Calculated properties

1. ordered In₀.₈Ga₀.₂P [No. 82]: DFT (LDA) calculated min. direct gap 0.707 eV; vs measured: In0.8Ga0.2P (alloy, F-43m): band gap 1.54 eV (single crystal, 300 K, direct, absorption)
2. K₂FrF₃ [No. 164], uniaxial [0001] strain of -1.2%: DD-RSH-CAM calculated min. direct gap 11.04 eV